Interstitial Mn in zinc-blende GaAs (F-43m) (charge +2, 5 unpaired electrons, no free-carrier scattering) was studied in HSE06 (partly with r²SCAN force constants) + T-matrix and Boltzmann transport (remark: the same calculation in r2SCAN missed its lab check on dopants that give free carriers; the defect's scattering is probably a little low; leaves out scattering by the defect's spin or reorientation), where its kL (300 K, defect conc. 1e17 cm⁻³) equals 46.2 W/m·K, its 300 K lattice thermal conductivity at a defect density of 1E18 cm-3 equals 45.9 W/m·K, its 300 K lattice thermal conductivity at a defect density of 1E19 cm-3 equals 43.5 W/m·K, its phonon thermal conductivity at room temperature and a defect density of 1 × 10²⁰ cm⁻³ equals 31.7 W/m·K and its κ_lat(300 K) at a defect concentration of 1×10²¹ cm⁻³ equals 14.8 W/m·K.
A potassium dopant on a carbon site (K_{C}) in 4H-silicon carbide (4H polytype, hexagonal (h) C site, charge +1, 2 unpaired electrons, no free-carrier scattering, 1e20 defects/cm³) was studied in PBEsol (partly with r²SCAN force constants) + T-matrix and Boltzmann transport (remark: the same calculation in r2SCAN missed its lab check on dopants that give free carriers; the defect's scattering is probably a little low; leaves out scattering by the defect's spin or reorientation; from a small supercell, whose images affect the defect strongly; sensitive to a small gap between the defect's levels), where its lattice thermal conductivity perpendicular to the c axis at room temperature equals 148 W/m·K and its c-axis lattice thermal conductivity κL at room temperature equals 132 W/m·K.
Within HSE06 (partly with r²SCAN force constants) + T-matrix and Boltzmann transport, a niobium dopant on a gallium site (Nb_{Ga}) in gallium nitride (charge +1, 1 unpaired electron, no free-carrier scattering, 1e20 defects/cm³) (remark: the same calculation in r2SCAN missed its lab check on dopants that give free carriers; the defect's scattering is probably a little low; leaves out scattering by the defect's spin or reorientation; from a small supercell, whose images affect the defect strongly) is found to have a lattice thermal conductivity perpendicular to the c axis at room temperature of 108 W/m·K and a c-axis lattice thermal conductivity κL at room temperature of 102 W/m·K.
Within PBEsol (partly with r²SCAN force constants) + T-matrix and Boltzmann transport, the nitrogen interstitial (N_{i}) in bixbyite indium oxide (Ia-3) (charge +3, no free-carrier scattering) (remark: the same calculation in r2SCAN missed its lab check on dopants that give free carriers; the defect's scattering is probably a little low; rough, as an atom is too loosely held to be harmonic) is found to have a kL (300 K, defect conc. 1e17 cm⁻³) of 12.8 W/m·K, a 300 K lattice thermal conductivity at a defect density of 1E18 cm-3 of 12.7 W/m·K, a 300 K lattice thermal conductivity at a defect density of 1E19 cm-3 of 12.0 W/m·K and a phonon thermal conductivity at room temperature and a defect density of 1 × 10²⁰ cm⁻³ of 8.89 W/m·K.
A substitutional strontium impurity (Sr_{Si}) in silicon (charge +1, 1 unpaired electron, Sr relaxed off the site, no free-carrier scattering) was studied in r²SCAN + T-matrix and Boltzmann transport (remark: this method missed its lab check on dopants that give free carriers; leaves out scattering by the defect's spin or reorientation; rough, as it's largely extrapolated to long waves; rough, as its spin state depends on the k-points; rough, as an atom is too loosely held to be harmonic), where its κ_lat(300 K) at a defect concentration of 1×10²¹ cm⁻³ equals 13.4 W/m·K.
Within PBEsol (partly with r²SCAN force constants) + T-matrix and Boltzmann transport, an arsenic dopant on an oxygen site (As_{O}) in corundum-type gallium oxide (charge +5, As relaxed off the site, like an interstitial beside a vacancy, no free-carrier scattering, 1e20 defects/cm³, averaged over directions) (remark: the same calculation in r2SCAN missed its lab check on dopants that give free carriers; the defect's scattering is probably a little low) is found to have a lattice thermal conductivity at room temperature with defect scattering from force-constant changes only of 8.63 W/m·K.
Within HSE06 (partly with r²SCAN force constants) + T-matrix and Boltzmann transport, the carbon interstitial (C_{i}) in indium phosphide (charge +2, no free-carrier scattering) (remark: the same calculation in r2SCAN missed its lab check on dopants that give free carriers; the defect's scattering is probably a little low; rough, as it's largely extrapolated to long waves; from a small supercell, whose images affect the defect strongly) is found to have a κ_lat(300 K) at a defect concentration of 1×10²¹ cm⁻³ of 6.41 W/m·K.
Within HSE06 (partly with r²SCAN force constants) + T-matrix and Boltzmann transport, a lead dopant on an indium site (Pb_{In}) in indium gallium zinc oxide (R3m) (ordered model, charge +1, no free-carrier scattering, 1e20 defects/cm³, averaged over directions) (remark: the same calculation in r2SCAN missed its lab check on dopants that give free carriers; the defect's scattering is probably a little low; the real, disordered material conducts heat much less well) is found to have a lattice thermal conductivity at room temperature with a boundary scattering length of 20 nm of 5.42 W/m·K, a lattice thermal conductivity at room temperature with a boundary scattering length of 100 nm of 9.35 W/m·K and a lattice thermal conductivity at room temperature with a boundary scattering length of 1000 nm of 15.3 W/m·K.
Within r²SCAN + T-matrix and Boltzmann transport, a cobalt dopant on a hafnium site (Co_{Hf}) in monoclinic hafnium oxide (P21/c) (charge -2, 3 unpaired electrons, no free-carrier scattering, 1e20 defects/cm³, averaged over directions) (remark: this method missed its lab check on dopants that give free carriers; leaves out scattering by the defect's spin or reorientation; the host's anharmonic force constants fit less well than usual) is found to have a κL (300 K, defect mass perturbation only) of 12.4 W/m·K.
Within r²SCAN + T-matrix and Boltzmann transport, interstitial Fe in diamond-cubic Ge (Fd-3m) (neutral, 2 unpaired electrons, 1e20 defects/cm³) (remark: this method missed its lab check; leaves out scattering by the defect's spin or reorientation; sensitive to a small gap between the defect's levels) is found to have a LTC at room temperature with the defect modelled as massless and altering only the interatomic force constants of 46.8 W/m·K.
Within HSE06 (partly with r²SCAN force constants) + T-matrix and Boltzmann transport, the phosphorus interstitial (P_{i}) in beta-silicon nitride (P63/m) (charge +2, 1 unpaired electron, no free-carrier scattering, 1e20 defects/cm³, averaged over directions) (remark: the same calculation in r2SCAN missed its lab check on dopants that give free carriers; the defect's scattering is probably a little low; leaves out scattering by the defect's spin or reorientation; this method makes the pure crystal's conductivity far too high) is found to have a LTC at room temperature with the defect modelled as massless and altering only the interatomic force constants of 125 W/m·K.